Calculated properties

Formula & Space group & Case & Method & Theoretical band gap [eV] \\
\hline
hexagonal LuMn$_6$Sn$_6$ & P6/mmm & using the LuRe$_6$Sn$_6$ cell parameters & r²SCAN & 0.00 \\
Ge3SnTi2O9 & P4/mmm & - & r²SCAN & 1.72 \\
2H-CuInO2 & P63/mmc & - & GW (G0W0 from PBE) & 1.53 \\
InAl2GaSe6 & Cm & - & LDA & 0.36 \\